Simulation summary

rev-vdW-DF2 run on tetragonal Ir [I4/mmm] finished: N(E) within ~0.2 eV of E_F = 1.211 states/eV per atom, average band velocity magnitude at E_F = 6.428 10⁵ m/s